Calculations on Cl on the O site adjacent to interstitial H in monoclinic zirconia (charge +1, spin 1/2, on the O site with 3 Zr at a mean 2.09 Å, about C1 symmetry, nucleus: Zr with 6 O at 2.11 to 2.27 Å and 1 Cl at 2.44 Å, with the most spin) with r2SCAN on HSE06 geometries (remark: not checked against measurements; this charge is never the stable one) yield a quadrupole coupling eQVzz/h of ⁹¹Zr of -35.5 MHz.
With r2SCAN + T-matrix and Boltzmann transport, we obtain for Al on the Zn site in rhombohedral indium gallium zinc oxide [R3m] (modeled as ordered, q = +1 defects at 1E20/cm³, no phonon scattering by electrons or holes) (remark: this method missed its lab check on dopants that give free carriers; the real, disordered material conducts heat much less well) a mean phonon-defect scattering rate from the mass change alone (1.5 THz) of 0.17 ns⁻¹.
Calculations on the oxygen vacancy (V_O) close to the interface of ZnO(11-20) with amorphous Al2O3 (depth 5.6 Å in ZnO from interface 2, 4 Zn nearest neighbours) with hybrid DFT (HSE06) (remark: one site in one model; a metastable level; this method missed its lab check) yield a transition level above valence band of ZnO (+2/+1) of 1.92 eV, a transition level below conduction band of ZnO (+2/+1) of 0.61 eV, a transition level above valence band of amorphous Al2O3 (+2/+1) of 2.48 eV, a transition level below conduction band of amorphous Al2O3 (+2/+1) of 2.96 eV, a transition level above valence band of ZnO (+1/0) of 1.38 eV and a transition level below conduction band of ZnO (+1/0) of 1.15 eV.
Calculations on the etch step (*N)Si(OH)3 + H2O(g) + H2O(g) → *NH + H2O(g) + Si(OH)4(g) (H2O breaking the last Si-N back bond, with a second H2O as the proton's relay; once the site has reacted with 2 H2O) on (0001)-oriented β-Si3N4 covered by OH and NH species at respective areal densities of 6.0 and 6.0 per nm² (computational cell spanning 1.50 nm² in the surface plane) with HSE06-D3(BJ)//r2SCAN+rVV10 with a ωB97M-V cluster correction (remark: not checked against measurements; the reference surface relaxed to a lower form; the surface is metastable, as it has a lower form) yield a co-adsorption energy of both molecules before reaction (negative if bound) of -1.10 eV, a reaction energy (from the separated reactants to the separated products) of 0.00 eV, a reaction energy (from the separated reactants to the adsorbed products, before desorption) of -1.47 eV and a desorption energy of both gaseous products of 1.47 eV.
With DFT (r2SCAN), we obtain for Tl-doped SiGe (F-43m, 3.7×10²⁰ cm⁻³, 1.56% of Si sites substituted) (atomically ordered alloy, neutral dopants on a regular lattice, r2SCAN cell of the dopant-free crystal, SOC off) (remark: not checked against measurements) an energy of the conduction valley at L relative to the band edge (undoped host) of 0.421 eV and a change on doping in the energy of the conduction valley at L relative to the band edge of -0.006 eV.
Calculations on the CH(CH3)CH2CH2CH2CH2 ring adsorbed on Ir(100) with r2SCAN+rVV10//rev-vdW-DF2 (remark: the same calculation in rev-vdW-DF2 missed its lab check on binding energies) yield a harmonic free energy of adsorption at 10 Pa (200 °C) of 0.15 eV, a harmonic free energy of adsorption at 10 Pa (300 °C) of 0.41 eV and a harmonic free energy of adsorption at 10 Pa (400 °C) of 0.66 eV.
Calculations on CaO in the rock-salt structure with Be occupying 2 of the 16 Ca sites in the cell (one SQS realization, zero-stress geometry, s.g. P-1) with DFT (PBEsol) (remark: not checked against measurements) yield a lowest zone-center optical phonon (32-atom cell, no LO-TO splitting) of 127 cm-1 and a highest zone-center optical phonon (32-atom cell, no LO-TO splitting) of 820 cm-1.
Calculations on one H2 molecule in Zr2Al2O7 in non-crystalline form (one amorphous cell, at the diffusion path's bottleneck, nearest atom 1.78 Å from its center in the gas-free matrix, minimum penetrant–matrix distance H–O 1.82 Å) with r2SCAN on r2SCAN+rVV10 geometries (remark: not checked against measurements; a learned potential made the glass; for the intact gas, which may also react with the glass; the gas only turns or shifts at the saddle) yield a barrier to permeation (highest point of the easiest path through the glass, relative to the free gas) of 2.38 eV and a barrier to diffusion (highest point of the easiest path through the glass, relative to the lowest site) of 2.22 eV.
Calculations on antisite B on the N sublattice adjacent to interstitial H in hexagonal boron nitride (at the measured lattice, charge 0, spin 1/2, about Cs symmetry, nucleus: B with 3 N at 1.44 to 1.45 Å, 3.96 Å from the atom with the most spin, mean of 2 alike) with r2SCAN on HSE06 geometries yield a quadrupole coupling eQVzz/h of ¹¹B of 3.71 MHz and a net spin on the atom (in its Voronoi cell) of 0.008 electrons.
Calculations on an N atom (bonded to 2 C and Mo, and to Ru of the surface) of intact adsorbed Mo(NtBu)2(NMe2)2 on Ru(0001) (clean surface) (0.63 nm⁻² coverage) with PBEsol ΔSCF on r2SCAN+rVV10 geometries (remark: not checked against measurements; partly dissociated, with a bond stretched by over 18%) yield a core-level N 1s binding-energy shift (relative to N bonded to 2 C and Mo in gaseous Mo(NtBu)2(NMe2)2, after adding the adsorbate-free surface's work function) of 0.04 eV.
With hybrid DFT (HSE06), we obtain for interstitial Co in HfZrO4 [P21] (an ordered alloy) (remark: a lower state may be missing; less sure for a partly filled d or f shell; a charge may not be stable; the host's gap may be too narrow; this method missed its lab check) a transition level above valence band (-2/-3) of 5.46 eV and a transition level below conduction band (-2/-3) of 0.28 eV.
Calculations on gaseous CH2SH (name: sulfanylmethyl radical) with binary-encounter-Bethe (BEB) theory on G0W0 levels//ωB97X-D3(BJ) (remark: not checked against measurements) yield a total electron-impact ionization cross section at 50 eV of 7.03 Å², a total electron-impact ionization cross section at 70 eV of 7.20 Å², a total electron-impact ionization cross section at 100 eV of 6.80 Å², a total electron-impact ionization cross section at 200 eV of 5.16 Å², a total electron-impact ionization cross section at 500 eV of 2.92 Å² and a total electron-impact ionization cross section at 1000 eV of 1.74 Å².